First-principles data

| crystal | case | theory | remark | result |
|---|---|---|---|---|
| W on Ga's site near the interface of amorphous Al2O3 on β-Ga2O3(-201) | 2.3 Å into the β-Ga2O3 from interface 1 | r2SCAN | one site in one model | Fermi-level position of the +3/+2 charge-state crossover above the β-Ga₂O₃ VBM 1.87 eV; Fermi-level position of the +2/+1 charge-state crossover above the β-Ga₂O₃ VBM 2.34 eV |
| an O vacancy near the interface of amorphous SiO2 on β-Ga2O3(-201) | 1.0 Å into the β-Ga2O3 from interface 1 | HISS | one site in one model; a metastable level in HSE06; a nearby site is lower; a lower state of another sort isn't counted; the same calculation in HSE06 missed its lab check | Fermi-level position of the +2/+1 charge-state crossover above the β-Ga₂O₃ VBM 3.29 eV |